First-principles data

Ge vacancy near the relaxed Si$_{0.25}$Ge$_{0.75}$(001)/SiO$_{2}$ interface, 4.7 Å deep in Si$_{0.25}$Ge$_{0.75}$ from interface 2, site coordinated by 3 Ge and 1 Si | TASK (remark: one site in one model; one charge is only metastable; includes a wider rearrangement of the stack; not converged with the cell's size; a broken-symmetry spin state; the same calculation in HSE06 missed its lab check) | Fermi level position above the Si$_{0.25}$Ge$_{0.75}$ VBM where the stable charge state changes between -2 and -3 0.87 eV